Computed values

La0.5Bi0.5AlO3/NaSbO3 on LaAlO3(001) | a dielectric-dependent hybrid + SOC | valence band discontinuity ΔEv (positive if higher in the first layer): 1.27 eV | calculated band gap Eg of the first layer: 4.16 eV | calculated band gap Eg of the second layer: 4.08 eV
Ga₀.₆₂₅In₀.₃₇₅As/In₀.₅₆₂₅Al₀.₃₁₂₅Ga₀.₁₂₅P interface on a (001) In₀.₁₂₅Ga₀.₈₇₅As substrate | HSE06 + SOC | valence band discontinuity ΔEv (positive if higher in the first layer): 0.727 eV | calculated band gap Eg of the first layer: 0.792 eV
Ga₀.₈₁₂₅In₀.₁₈₇₅N/AlN interface on a (0001) Al₀.₁₈₇₅Ga₀.₈₁₂₅N substrate | HSE06 + SOC (remark: this method failed a lab check: barrier for holes) | valence band discontinuity ΔEv (positive if higher in the first layer): 0.859 eV
NaSbO₃/PbTi₀.₅Sn₀.₅O₃ interface on a (001) SrTiO₃ substrate | a dielectric-dependent hybrid + SOC | valence band discontinuity ΔEv (positive if higher in the first layer): -1.68 eV | calculated band gap Eg of the first layer: 3.31 eV | calculated band gap Eg of the second layer: 3.08 eV
GaP₀.₃₁₂₅As₀.₆₈₇₅/ZnSe interface on a (110) Ge substrate | HSE06 + SOC | valence band discontinuity ΔEv (positive if higher in the first layer): 0.847 eV | calculated band gap Eg of the first layer: 1.51 eV | calculated band gap Eg of the second layer: 2.32 eV
Al0.4375Ga0.5625N/In0.125Ga0.875N on GaN(0001) | HSE06 + SOC (remark: this method failed a lab check: barrier for holes) | valence band discontinuity ΔEv (positive if higher in the first layer): -0.411 eV
InAs0.3125P0.6875/Si0.125Ge0.75Sn0.125 on In0.875Ga0.125P(110) | HSE06 + SOC | valence band discontinuity ΔEv (positive if higher in the first layer): -0.744 eV | calculated band gap Eg of the first layer: 1.06 eV | calculated band gap Eg of the second layer: 0.296 eV
PbTiO3/NaTa0.5Sb0.5O3 on AgNbO3(001) | a dielectric-dependent hybrid + SOC | valence band discontinuity ΔEv (positive if higher in the first layer): 1.63 eV | calculated band gap Eg of the first layer: 2.46 eV | calculated band gap Eg of the second layer: 5.12 eV
SrZrO₃/SrSn₀.₇₅Zr₀.₂₅O₃ interface on a (001) SrZrO₃ substrate | a dielectric-dependent hybrid + SOC | valence band discontinuity ΔEv (positive if higher in the first layer): 0.0424 eV | calculated band gap Eg of the first layer: 5.93 eV | calculated band gap Eg of the second layer: 5.16 eV
AgTaO3/NaTaO3 on LSAT(001) | a dielectric-dependent hybrid + SOC | valence band discontinuity ΔEv (positive if higher in the first layer): 1.11 eV | calculated band gap Eg of the first layer: 3.07 eV | calculated band gap Eg of the second layer: 4.49 eV
Ga₀.₈₁₂₅Al₀.₁₈₇₅N/Ga₀.₂₅Al₀.₇₅N interface on a (0001) In₀.₀₆₂₅Ga₀.₉₃₇₅N substrate | HSE06 + SOC (remark: this method failed a lab check: barrier for holes) | valence band discontinuity ΔEv (positive if higher in the first layer): 0.258 eV
InP/Cd₀.₅Zn₀.₅Se interface on a (110) InP substrate | HSE06 + SOC | valence band discontinuity ΔEv (positive if higher in the first layer): 0.431 eV | calculated band gap Eg of the first layer: 1.38 eV | calculated band gap Eg of the second layer: 1.75 eV
SrTiO₃/NaSbO₃ interface on a (001) CaTiO₃ substrate | a dielectric-dependent hybrid + SOC | valence band discontinuity ΔEv (positive if higher in the first layer): 1.20 eV | calculated band gap Eg of the first layer: 3.65 eV | calculated band gap Eg of the second layer: 3.93 eV
SrSnO₃/AgNbO₃ interface on a (001) KTaO₃ substrate | a dielectric-dependent hybrid + SOC | valence band discontinuity ΔEv (positive if higher in the first layer): -1.40 eV | calculated band gap Eg of the first layer: 4.52 eV | calculated band gap Eg of the second layer: 2.25 eV
Pb₀.₅Sr₀.₅TiO₃/NaSbO₃ interface on a (001) SrTiO₃ substrate | a dielectric-dependent hybrid + SOC | valence band discontinuity ΔEv (positive if higher in the first layer): 2.00 eV | calculated band gap Eg of the first layer: 2.54 eV | calculated band gap Eg of the second layer: 3.31 eV
β-Al0.5Ga1.5O3/β-Al1.25In0.25Ga0.5O3 on β-Ga2O3(−201) | a dielectric-dependent hybrid + SOC (remark: this method failed a lab check: barrier for holes) | valence band discontinuity ΔEv (positive if higher in the first layer): 0.106 eV
NaSbO₃/PbGeO₃ interface on a (001) NaSbO₃ substrate | a dielectric-dependent hybrid + SOC | valence band discontinuity ΔEv (positive if higher in the first layer): -1.77 eV | calculated band gap Eg of the first layer: 3.82 eV | calculated band gap Eg of the second layer: 0.827 eV
YInO₃/PbHfO₃ interface on a (001) BaTiO₃ substrate | a dielectric-dependent hybrid + SOC | valence band discontinuity ΔEv (positive if higher in the first layer): -0.503 eV | calculated band gap Eg of the first layer: 4.82 eV | calculated band gap Eg of the second layer: 3.05 eV
GaN/Ga₀.₄₃₇₅Al₀.₅₆₂₅N interface on a (0001) AlN substrate | HSE06 + SOC (remark: this method failed a lab check: barrier for holes) | valence band discontinuity ΔEv (positive if higher in the first layer): 0.525 eV
β-In₀.₂₅Al₀.₇₅GaO₃/β-Al₁.₂₅In₀.₅Ga₀.₂₅O₃ interface on a (2̄01) β-Al₁.₂₅In₀.₅Ga₀.₂₅O₃ substrate | a dielectric-dependent hybrid + SOC (remark: this method failed a lab check: barrier for holes) | valence band discontinuity ΔEv (positive if higher in the first layer): -0.0175 eV
AgNbO₃/NaSbO₃ interface on a (001) NaTa₀.₅Sb₀.₅O₃ substrate | a dielectric-dependent hybrid + SOC | valence band discontinuity ΔEv (positive if higher in the first layer): 1.87 eV | calculated band gap Eg of the first layer: 2.03 eV | calculated band gap Eg of the second layer: 3.66 eV
AlN/Ga₀.₃₇₅Al₀.₆₂₅N interface on a (0001) GaN substrate | HSE06 + SOC (remark: this method failed a lab check: barrier for holes) | valence band discontinuity ΔEv (positive if higher in the first layer): -0.152 eV
In0.1875Ga0.8125N/GaN on In0.1875Ga0.8125N(0001) | HSE06 + SOC (remark: this method failed a lab check: barrier for holes) | valence band discontinuity ΔEv (positive if higher in the first layer): 0.121 eV
CdSe0.3125Te0.6875/InP0.625Sb0.375 on CdSe0.6875Te0.3125(110) | HSE06 + SOC | valence band discontinuity ΔEv (positive if higher in the first layer): -0.385 eV | calculated band gap Eg of the first layer: 1.10 eV | calculated band gap Eg of the second layer: 0.218 eV